Calculated properties

Calculations on the gas-phase abstraction Pt(CH3)2(cod) + H → Pt(CH2)(CH3)(cod) + H2 (cod: 1,5-cyclooctadiene) with ωB97X-D3(BJ) yield a Δ‡S at 298 K and 1 bar (doublet PES, referenced to separated reactants) of -92.5 J/(mol K) and a zero-point energy correction to the activation enthalpy from separated reactants (doublet pathway) of -6.0 kJ/mol.